Simulation summary

With vdW-DF-C09, we obtain for Sr2TeS (space group P4/mmm, No. 123) an energy of mixing from SrTe and SrS in the Fm-3m structure of 103.3 meV/atom.